Calculated properties

## hexagonal wurtzite GaN having Ca on 6.25% of its cation sites and compensating vacancies on 2.08% of its N sites, fully relaxed, single Ga45Ca3N47 SQS
r2SCAN results
remark: not checked against measurements
longitudinal sound velocity v33^D: 7.67 km/s